Simulation summary

According to r2SCAN + Boltzmann transport with a constant relaxation time, BaZn2Sn2 (space group P4/nmm) (r2SCAN structure) (remark: this method missed its lab check on Hall coefficients for a constant mean free path; may not be converged; so anisotropic that a polycrystal's value can lie far from the mean) has a weak-field ordinary Hall coefficient at 295 K with the magnetic field along the a axis of 2.31 ×10⁻¹⁰ m³/C, an ordinary part of the weak-field Hall coefficient at 295 K for H//c (RH < 0 if electron-like) of 1.00 ×10⁻¹⁰ m³/C and a low-field ordinary Hall constant at 295 K, averaged over field directions (positive if hole-like) of 1.87 ×10⁻¹⁰ m³/C.

At the RPBE//rev-vdW-DF2 level, the reaction N2H4* + I* → NH2NH* + HI* on the Mo(111) surface (remark: not checked against measurements) shows an energy change of the surface reaction, each species adsorbed on its own of 1.40 eV.

At the rev-vdW-DF2 level, Sn substituting for one Ir atom at a depth of 2.2 Å in Ir(111) shows a Sn height above the topmost atoms of the clean surface of -2.11 Å, an off-center displacement of Sn of 0.07 Å, a nearest-neighbor Sn–Ir distance of 2.75 Å, a net Bader charge of Sn of 1.13 e and a Δr_max (host atoms) of 0.11 Å.

According to r2SCAN, a C dangling bond (backed by three Si, a C adatom over a second-layer C) near the interface of nitrided SiO2 on the polar faces of 4H-SiC (0.5 Å into the amorphous SiO2 from interface 1, the Si face, (0001), of 4H-SiC against nitrided SiO2, total charge +1, reaction: C-H + H on an anion → bare C + H2) (remark: one path at one site in one model; the bonds that change differ from those named; an end point may not be fully relaxed; more than one step, with one saddle converged; the path dips below its start; the reactants have a lower arrangement; the same calculation in HSE06 missed its lab check) has an Ea (forward) of 1.06 eV.

According to scalar-relativistic Hartree-Fock, an isolated neutral Mo–In atom pair (lowest-energy state found, with respect to the isolated atoms) (remark: not checked against measurements) has an interaction energy ΔE_int at 1.4 Å of 50.98 eV, an interaction energy ΔE_int at 1.5 Å of 35.47 eV, an interaction energy ΔE_int at 1.6 Å of 24.74 eV, an interaction energy ΔE_int at 1.8 Å of 12.05 eV, an interaction energy ΔE_int at 2 Å of 5.806 eV and an interaction energy ΔE_int at 2.2 Å of 2.729 eV.

At the PBEsol at r2SCAN's lattice level, a substitutional As atom complexed with C in an interstitial position in silicon (charge state +1, C1 symmetry) shows a mean C–Si distance over 2 neighbors of the defect C atom in a 64-site cell with one k-point of 1.771 Å.

According to r2SCAN+rVV10//rev-vdW-DF2, detachment of CH3CH from surface-bound Ru(CH3CH), with both CH3CH and Ru staying adsorbed, on Ru(0001) (remark: the same calculation in rev-vdW-DF2 missed its lab check) has a barrier height from the adsorbed reactant to the transition state of 0.38 eV.

According to scalar-relativistic Hartree-Fock, an isolated neutral Ar–Re atom pair (lowest electronic state found, head-on collision, vs. center-of-mass energy) (remark: not checked against measurements; lacks spin-orbit coupling, which matters here) has a r_min at 1 eV of 2.638 Å, a r_min at 3 eV of 2.152 Å, a r_min at 10 eV of 1.739 Å, a r_min at 30 eV of 1.418 Å and a r_min at 100 eV of 1.096 Å.